MgRuPt₆ in C2/m, monoclinic
functional: r2SCAN
magnetisation: 0.25 T
spin polarisation at Fermi level: 1 %

dichromium triselenide in R3̄c, rhombohedral
functional: r2SCAN
magnetisation: 0.70 T

CsK2CeBr6 in P21/c
functional: r²SCAN+U
magnetisation: 0.028 T

Ag₂PuO₄ in P2/m, monoclinic
functional: r2SCAN
magnetisation: 0.18 T

MgZr3Ir4 in R-3m
functional: r2SCAN
magnetisation: 0.097 T
spin polarisation at Fermi level: -15 %

CuReCl₆ in C2/m, monoclinic
functional: r²SCAN+rVV10
magnetisation: 0.12 T
spin polarisation at Fermi level: 100 %

NH₄AmHP₃O₁₀ in P1̄, triclinic
functional: r²SCAN+rVV10
magnetisation: 0.33 T

Ni₉InSi₂ in P4/mmm, tetragonal
functional: r2SCAN
magnetisation: 0.11 T
spin polarisation at Fermi level: -68 %

Ba₂CoB₆O₁₂ in R3̄, rhombohedral
functional: r²SCAN+U
magnetisation: 0.15 T

K2Cr2AsSe6 in C2/m
functional: r²SCAN+rVV10
magnetisation: 0.21 T

EuMgAg₅ in I4̄m2, tetragonal
functional: r2SCAN
magnetisation: 0.59 T
spin polarisation at Fermi level: 23 %

YAcNpO₆ in P3̄1c, trigonal
functional: r²SCAN+U
magnetisation: 0.078 T